Simulation summary

compound; space group; experimental value; theory; shear modulus [GPa]; tensile modulus [GPa]
Ba5Bi2Te2; P2_1/c, No. 14; -; r²SCAN+rVV10; 14; 35
LiMnPO4; Pnma; -; r²SCAN+U; 46; 119
Cu2Sb; P4/nmm; Young's modulus = 101 GPa (intermetallic grain in 70Bi-20Sb-10Cu solder, nanoindentation); DFT (r2SCAN); 40; 107
AlLaNi; P-62m, No. 189; -; DFT (r2SCAN); 32; 84